DFT results

gaseous Sc(OH)3⁻ (doublet, anion of: trihydroxoscandium) was studied in ωB97X-D3(BJ), where its Sc–O distance (center to ligand) equals 1.947 Å, its O-Sc-O bond angle (min.) equals 113 degrees and its largest O–Sc–O bond angle equals 114 degrees.
Within B3LYP-D4/C-PCM, the transition state in the aqueous cleavage of the Sc-O bond of Sc(OH)2(H2O)-OSc(OH)2(H2O) (a cluster model of Sc2O3) by OH⁻ (3 further explicit waters, etchant at 1 mol/L, hydrolysis; at this point: Sc-O breaks) is found to have a length of the Sc–O bond to the leaving group of 3.024 Å and a magnitude of the imaginary vibrational frequency of 99 cm^-1.
the intermediate in the aqueous cleavage of the Sc-O bond of Sc(OH)2(H2O)-OSc(OH)2(H2O) (a cluster model of Sc2O3) by HF with H3O⁺ (3 further explicit waters, etchant at 1 mol/L, its parts already together, a path on which the metal first binds the new group; at this point: with the bond whole and a new group other than water on the metal) was studied in B3LYP-D4/C-PCM, where its length of the Sc–O bond to the leaving group equals 2.093 Å, its scandium–fluorine distance in the new bond equals 1.932 Å and its angle θ between the newly formed bond and the bond to the leaving group (LG) equals 99 degrees.
the third intermediate in the aqueous cleavage of the Sc-O bond of Sc(OH)2(H2O)-OSc(OH)2(H2O) (a cluster model of Sc2O3) by HF2⁻ (3 further explicit waters, etchant at 1 mol/L, a path on which the metal first binds the new group; at this point: with the bond whole and a new group other than water on the metal) was studied in B3LYP-D4/C-PCM, where its length of the Sc–O bond to the leaving group equals 2.346 Å.
Within B3LYP-D4/C-PCM, the ScF2(H2O)–OSc(OH)2(H2O) molecule in water (before any attack on the bond shown by the dash, its lowest tautomer has a proton moved) is found to have a length of the Sc–O bond to the leaving group of 2.050 Å.
Within B3LYP-D4/C-PCM, the transition state in the aqueous cleavage of the Sc-O bond of Sc(OH)F(H2O)-OSc(OH)2(H2O) (a cluster model of Sc2O3) by OH⁻ (3 further explicit waters, etchant at 1 mol/L, hydrolysis; at this point: Sc-O breaks) is found to have a length of the Sc–O bond to the leaving group of 3.117 Å and a magnitude of the imaginary vibrational frequency of 84 cm^-1.
Within B3LYP-D4/C-PCM, the second transition state for Sc–O bond cleavage by aqueous F⁻ in the Sc2O3 cluster model Sc(OH)F(H2O)-OSc(OH)2(H2O) (3 further explicit waters, etchant at 1 mol/L, a path on which the metal first binds the new group; at this point: Sc-O breaks) is found to have a length of the Sc–O bond to the leaving group of 3.123 Å and a magnitude of the imaginary vibrational frequency of 92 cm^-1.
the Sc2O3 model cluster Sc(OH)F(H2O)-OSc(OH)2(H2O) at the second intermediate of its scandium–oxygen bond cleavage by H3PO4 in aqueous medium (3 further explicit waters, etchant at 1 mol/L, a path on which the metal first binds the new group; at this point: with the bond whole and a new group other than water on the metal) was studied in B3LYP-D4/C-PCM, where its length of the Sc–O bond to the leaving group equals 2.535 Å.
Within B3LYP-D4/C-PCM, the second transition state of attack by aqueous HF with H3O⁺ on the Sc2O3 model cluster Sc(OH)F(H2O)-OSc(OH)2(H2O) (Sc–O cleavage pathway) (3 further explicit waters, etchant at 1 mol/L, its parts already together, a path on which the metal first binds the new group; at this point: Sc-O breaks) is found to have a length of the Sc–O bond to the leaving group of 3.140 Å and a magnitude of the imaginary vibrational frequency of 68 cm^-1.
Within B3LYP-D4/C-PCM, the intermediate in the aqueous cleavage of the Sc-O bond of ScF2(H2O)-OSc(OH)2(H2O) (a cluster model of Sc2O3) by HF (3 further explicit waters, etchant at 1 mol/L, a path on which the metal first binds the new group; at this point: with the bond whole and a new group other than water on the metal) is found to have a length of the Sc–O bond to the leaving group of 2.106 Å.
the protonolysis reaction ScBr3(g) + HCOOH(g) → Sc(HCOO)Br2(g) + HBr(g) was studied in ωB97X-D3(BJ), where its new Sc–O bond length in the first product equals 2.09 Å, its Sc–O Mayer bond order in the first product (new bond) equals 1.12, its Sc Hirshfeld charge (first product) equals 0.60 e, its distance between the newly bonded H and Br atoms in the second product equals 1.42 Å and its Mayer bond order of the new H-Br bond in the second product equals 0.99.
gaseous Sc(OH)2 (name: dihydroxoscandium) was studied in ωB97X-D3(BJ), where its Sc–O distance (center to ligand) equals 1.863 Å and its angle subtended at Sc by two O atoms equals 132 degrees.